DFT results

β-Si3N4(0001) with 6.0 OH and 6.0 NH per nm², tetrakis(dimethylamido)hafnium adsorbed on a full inhibitor layer of (dimethylamino)trimethylsilane (bound by SiMe3(NMe2) + H* → SiC3H9* + C2H7N; 2.0 per nm²), less one molecule per cell,, 1.50 nm² cell, gas at 10 Pa by transition-state theory on ωB97M-V//r²SCAN+rVV10 (remark: not checked against measurements; the slab has a lower form; with estimated vibrations) => log10 of the equilibrium fractional coverage by the intact molecule at 250 °C, ignoring reactions -2.7
bare TiN(100) surface, MoO2Br2 adsorbed on a full inhibitor layer of bis(dimethylamino)dimethylsilane (bound by SiMe2(NMe2)2 → SiC4H12N* + C2H6N*; 1.1 per nm²), 1.78 nm² cell, gas at 10 Pa by transition-state theory on rev-vdW-DF2//r²SCAN+rVV10 (remark: not checked against measurements; with estimated vibrations) => log10 of the equilibrium fractional coverage by the intact molecule at 400 °C, ignoring reactions 0.0
methylated a-SiO2 slab modeling SiOCH, bearing 2.8 Si-CH3 groups and 1.4 OH groups per nm², benzoic acid adsorbed, 1.45 nm² cell, gas at 10 Pa by transition-state theory on rev-vdW-DF2//r²SCAN+rVV10 (remark: not checked against measurements; one patch of a glass that a learned potential made; the slab may have a lower form) => log10 of the equilibrium fractional coverage by the intact molecule at 250 °C, ignoring reactions -6.9
bare ruthenium(0001), tricarbonyl(trimethylenemethane)ruthenium adsorbed on a full inhibitor layer of butylphosphonic acid (bound by BuPO3H2 → PC4H10O3* + ½ H2; 5.7 per nm²), 1.57 nm² cell, gas at 10 Pa by transition-state theory on optB88-vdW//r²SCAN+rVV10 (remark: not checked against measurements; the reference layer relaxed to a lower form; with estimated vibrations) => log10 of the equilibrium fractional coverage by the intact molecule at 250 °C, ignoring reactions -8.3
amorphous Al2O3 surface bearing 7.2 OH groups per nm², WCl5 adsorbed on a full inhibitor layer of aniline (bound by aniline + OH* → C6H6N* + H2O; 4.5 per nm²), less one molecule per cell,, 1.11 nm² cell, gas at 10 Pa by transition-state theory on r²SCAN+rVV10 (remark: not checked against measurements; one patch of a glass that a learned potential made; the slab has a lower form; with estimated vibrations) => log10 of the equilibrium fractional coverage by the intact molecule at 400 °C, ignoring reactions -8.6
amorphous HfO2 surface bearing 6.7 OH groups per nm², HfCl4 adsorbed on a full inhibitor layer of pyrrole (bound by pyrrole + OH* → C4H4N* + H2O; 3.3 per nm²), 1.19 nm² cell, gas at 10 Pa by transition-state theory on ωB97M-V//r²SCAN+rVV10 (remark: not checked against measurements; one patch of a glass that a learned potential made; with estimated vibrations) => log10 of the equilibrium fractional coverage by the intact molecule at 250 °C, ignoring reactions -4.3
bare tungsten(110), tetrakis(dimethylamido)hafnium adsorbed on a full inhibitor layer of trimethylamine (bound by NMe3 → C3H8N* + ½ H2; 3.4 per nm²), less one molecule per cell,, 1.48 nm² cell, gas at 10 Pa by transition-state theory on rev-vdW-DF2//r²SCAN+rVV10 (remark: not checked against measurements; with estimated vibrations) => log10 of the equilibrium fractional coverage by the intact molecule at 250 °C, ignoring reactions -9.0